DFT results

DFT-r2SCAN run on MgCd2ZnS4 (P-42m) finished: electron effective mass = 0.20 m₀
DFT-HSE06 run on BaFePtP2 (F222, no. 22), uniaxial [110] strain of -4.5% (remark: doubtful: it relaxed to a cell whose proportions differ from the given one's by over 8%) finished: calculated band gap = 0.00 eV
DFT-r2SCAN run on BaSrHg2P2 (P-3m1, no. 164) finished: mass density = 6.973 g cm⁻³, mean NN distance = 2.874 angstrom, cell length a = 4.469 angstrom, lattice parameter c = 9.474 angstrom, average of the 3 shortest interatomic distances from the Hg site = 2.670 angstrom
DFT-PBEsol run on Ti4FeCo3 (I4/mmm, no. 139), I4/mmm-ordered, unlike-pair fraction 42% finished: mass density = 6.997 g cm⁻³, mean NN distance = 2.533 angstrom, cell length a = 4.148 angstrom, lattice parameter c = 23.40 angstrom
DFT-r2SCAN run on RbZnInCl6 (P312, no. 149) finished: frequency of the lowest Γ-point optical mode (negative values denote imaginary frequencies) = 59.87 cm-1
DFT-PBEsol run on PbTi2SnO6 (Fm-3m, no. 225), at 8 GPa finished: average volume per atom = 11.5 Å^3/atom
MACE-MPA-0 (machine-learned potential) run on MnO (R-3m), -3.6% biaxial strain in the (0001) plane finished: frequency of the highest optical mode at Γ in the computed cell = 475.2 cm-1
HISS run on TiVO4 (Pmn2_1, no. 31) finished: maximum site-projected spin moment = 0.864 Bohr magnetons
DFT-r2SCAN run on cubic perovskite CsPbBr3, -4.5% [001] uniaxial strain, lateral dimensions fixed finished: electron effective mass = 0.21 m₀
MACE-MPA-0 (machine-learned potential) run on CrAl (P4/nmm, no. 129) finished: formation enthalpy = -0.11 eV per atom
DFT-PBEsol run on Al3In2P2Sb3 (Cm, no. 8) finished: average volume per atom = 27.5 Å^3/atom
rev-vdW-DF2 run on Zr2PtS2Se4 (P3m1, no. 156) (remark: doubtful: it includes the strain energy of another functional's geometry) finished: formation enthalpy = -1.14 eV per atom
vdW-DF-C09 run on HfSnS3Te (P3m1) finished: DOS within ~0.2 eV of E_F = 0.364 states/eV per atom
DFT-HSE06 run on LuVPO (Pmma, no. 51), constrained to the LuVAsO lattice finished: maximum site-projected spin moment = 2.193 Bohr magnetons
DFT-PBEsol run on AgAuCu2In8 (I4/mmm) finished: formation enthalpy = -0.08 eV per atom
SevenNet-0+D3(BJ) (machine-learned potential) run on C6H6N4O2 (P-1, no. 2), biaxially strained by +2% in the (100) plane, cell otherwise fixed finished: E_strain = 0.920 meV/atom, mean in-plane stress σ_∥ (positive = tensile) = 0.756 GPa